With HSE06 on r2SCAN geometries, we obtain for Ti on Si's site at the Frank partial of interstitial type in Si in Fd-3m (Burgers vector 1/3⟨111⟩, line along ⟨110⟩, fault plane (111), core structure: 5/7 ring, with every atom fourfold, one defect per 15.4 Å of line) (remark: not checked against measurements) a most stable charge state (at the core, Fermi level at mid-gap) of 0.00 e, a most stable charge state (in the bulk, Fermi level at mid-gap) of 0.00 e and a transition level above the bulk valence band (0/-1, in the bulk) of 0.96 eV.